Computed values

[r2SCAN+rVV10] AlMe3 adsorbed on Ru(0001), with a quarter layer of O in hcp hollows (2×2), adsorbed without dissociation, 0.99/nm² (remark: partly dissociated, with a bond stretched by over 18%; at best metastable, as a reacted form is lower in r2SCAN+rVV10): shortest adsorbate–surface Al–Ru distance = 2.61 angstrom, shortest adsorbate–surface C–Ru distance = 2.22 angstrom, shortest adsorbate–surface Al–O distance = 1.86 angstrom, largest Al-C bond length change upon adsorption = 0.419 angstrom, largest C-H bond length change upon adsorption = 0.020 angstrom